Computed values

Calculations on AuOF (space group R-3) (T/K = 600) with DFT-r2SCAN yield a frequency at which the normalised accumulated lattice thermal conductivity reaches 50% of 22 cm⁻¹ and a frequency at which the normalised accumulated lattice thermal conductivity reaches 90% of 62 cm⁻¹.
Calculations on BaSrTa2O7 (space group Immm) (T/K = 600) with DFT-r2SCAN yield a frequency at which the normalised accumulated lattice thermal conductivity reaches 50% of 82 cm⁻¹ and a frequency at which the normalised accumulated lattice thermal conductivity reaches 90% of 340 cm⁻¹.
With r2SCAN+U, we obtain for SnGeVO6 (space group P42nm) (at 600 K) a frequency at which the normalised accumulated lattice thermal conductivity reaches 50% of 93 cm⁻¹ and a frequency at which the normalised accumulated lattice thermal conductivity reaches 90% of 264 cm⁻¹.
With DFT-r2SCAN, we obtain for AgCuGa2O4 (space group P-6m2) (T/K = 600) a frequency at which the normalised accumulated lattice thermal conductivity reaches 50% of 87 cm⁻¹ and a frequency at which the normalised accumulated lattice thermal conductivity reaches 90% of 238 cm⁻¹.